Mg2Pd4SnSb (space group R-3m) by r2SCAN -> imaginary part of the interband dielectric function at 0.5 eV 46, imaginary part of the interband dielectric function at 0.75 eV 25, imaginary part of the interband dielectric function at 1 eV 8.7, imaginary part of the interband dielectric function at 1.25 eV 5.1, imaginary part of the interband dielectric function at 1.5 eV 4.5, imaginary part of the interband dielectric function at 2 eV 3.3
Rb3Tl3MgCl8 (space group R-3m) by r2SCAN+rVV10 -> ab-plane hole mass 2.8 m₀, m*h,∥c 0.92 m₀
C5H5ON3 (space group P-1) by r2SCAN+rVV10 -> average electron effective mass 2.60 m₀
Y2Pt5Cu5 (space group Pmmm) by r2SCAN -> R(450 nm) 63 %, R(550 nm) 63 %, R(633 nm) 62 %, R(650 nm) 62 %
NiPd3As2 (space group Ibam) by r2SCAN -> absolute value of eQV_zz/h at the arsenic nucleus 56.3 MHz, As NQR frequency ν_NQR (highest line) 28.2 MHz
CaCuSi (space group P63/mmc) by r2SCAN -> Cu–Si nearest-neighbor distance 2.32 Å, Ca–Cu nearest-neighbor distance 3.17 Å
Sr2Ag5Ga4 (space group Fmmm) by r2SCAN -> plasma frequency 4.06 eV, rms Fermi velocity ⟨v_F²⟩^(1/2) 6.03 ×10⁵ m/s, ρλ 19.3 ×10⁻¹⁶ Ω m², smallest principal plasma frequency 3.71 eV, maximum plasma energy ħω_p 4.60 eV, ρλ product along the best axis 15.3 ×10⁻¹⁶ Ω m²
NbW (space group P4/nmm) by r2SCAN -> W–W nearest-neighbor distance 2.77 Å, Nb–W nearest-neighbor distance 2.78 Å, Nb–Nb nearest-neighbor distance 2.81 Å